Calculated properties

When a suspended (111)-oriented film, 1.73 nm in thickness, of AuAl2 (purple gold) (space group Fm-3m) (15 atomic planes, Al termination top and bottom, bulk-truncated d12(Al–Au) = 0.87 Å, 300 K, I ∥ [1-21]) is calculated with RPBE on rescaled r2SCAN geometries (remark: not checked against measurements), the ballistic conductance per width is 14.2 G₀/nm, the ballistic conductance per cross-sectional area is 0.626 ×10¹⁵ S/m², the ratio to the bulk's ballistic conductance per area is 0.859 and the ratio to the bulk's conductivity (at the same constant relaxation time) is 0.689.
When a free-standing 0.52 nm thick (0001) film of Pd2Al3 (space group P-3m1) (5 atomic layers, both faces Al-terminated and cut 1.02 Å above the next Pd layer, 300 K, current along [11-20]) is calculated with PBEsol on rescaled r2SCAN geometries (remark: not checked against measurements), the ballistic conductance per width (Fermi level shifted by -0.2 eV) is 5.70 G₀/nm, the ballistic conductance per width (Fermi level shifted by -0.1 eV) is 5.32 G₀/nm, the ballistic conductance per width (Fermi level shifted by +0.1 eV) is 3.99 G₀/nm and the ballistic conductance per width (Fermi level shifted by +0.2 eV) is 3.55 G₀/nm.